Calculated properties

orthorhombic Zn2PdLaCa (Imm2), (100) biaxial strain, ε = +2.4% by HSE06 (remark: without LO-TO splitting) -> highest zone-center phonon frequency 203 cm-1
MgZnSe2 (P-4m2), 2 + 2 superlattice by r²SCAN -> volume 24 Å³/atom
monoclinic Au3Pt (C2/m), under biaxial strain of +2.4% in the (001) plane, other dimensions fixed by r²SCAN -> mean distance to the nearest neighbour 2.876 Å, shortest distance from Pt to its first shell of neighbours 2.885 Å, longest distance from Pt to its first shell of neighbours 3.010 Å
orthorhombic PdIrSr2N2 (Pmmm) by PBEsol -> longitudinal speed of sound in a polycrystal 4.821 km/s, transverse speed of sound in a polycrystal 2.602 km/s, elastic Debye temperature 328.9 K
monoclinic Al2InP2Sb (Cm) by HSE06 -> calculated band gap 1.7 eV
La2Rh2Ag (P2/m) by BEEF-vdW -> calculated band gap 0.0 eV
monoclinic CuRhTe4 (P2/m), -0.8% strain applied along the [100] axis by rev-vdW-DF2 -> density of states within about 0.2 eV of the Fermi level 0.316 states/eV per atom
trigonal SnPtTe3S (P3m1), -1% strain applied along the [11-20] axis by rVV10 -> lowest optical phonon at the zone centre (negative if imaginary) 31.59 cm⁻¹
hexagonal CuNiSr2Sb2 (P-6m2), (0001) biaxial strain, ε = -1.2% by HSE06 -> calculated band gap 0.0 eV
trigonal AlInEuGe2 (P3m1) by PET-OMat-S (machine-learned potential) -> volume 24 Å³/atom
cubic rubidium hexachloroplumbate (Fm-3m) by r²SCAN (remark: without LO-TO splitting) -> highest zone-center phonon frequency 278 cm-1
rhombohedral BiIn2Au2Sb (R3m) by HSE06 -> calculated band gap 0.0 eV
rhombohedral Cd2STe (R-3m), external pressure of 2 GPa by r²SCAN+rVV10 -> volume 23 Å³/atom
cubic SnHf3H (Pm-3m) by BEEF-vdW -> formation energy -0.2 eV/atom
trigonal VSnS3Se (P3m1) by HSEsol -> net magnetic moment 0.2 μB/atom
monoclinic nickel trialuminide (C2/m), -1% strain applied along the [100] axis by r²SCAN (remark: without LO-TO splitting) -> highest zone-center phonon frequency 410 cm-1
SnSi9 (R3m) by HSE06 -> volume 21 Å³/atom
hexagonal Ag2Na2SeTe (P-6m2) by PBEsol -> elastic constant C44 10.22 GPa, Poisson's ratio (Hill average) 0.328, longitudinal speed of sound in a polycrystal 3.026 km/s, transverse speed of sound in a polycrystal 1.531 km/s, elastic Debye temperature 177.9 K
rhombohedral GaInPSb (R3m) by v2-sregTM -> density of states within about 0.2 eV of the Fermi level 0.062 states/eV per atom
monoclinic In2ScYN4 (P2/m) by PET-OMAD-S (machine-learned potential) (remark: without LO-TO splitting) -> highest zone-center phonon frequency 591 cm-1
tetragonal NbHfSi2As2 (P4mm) by PBEsol -> bulk modulus 150 GPa
Ba2Ga2TaNbO10 (P-1), +1.2% biaxial strain in the (001) plane by r²SCAN -> lattice constant a 5.898 Å, lattice constant b 6.006 Å, lattice constant c 7.535 Å, density 6.060 g/cm³, mean distance to the nearest neighbour 1.983 Å, shortest distance from Nb to its first shell of neighbours 1.956 Å
Sn2PbSi (P3m1) by PBEsol -> bulk modulus 44 GPa
tetragonal NiCuMoTi3 (I4/mmm), (110) biaxial strain, ε = +2% by r²SCAN -> calculated band gap 0.0 eV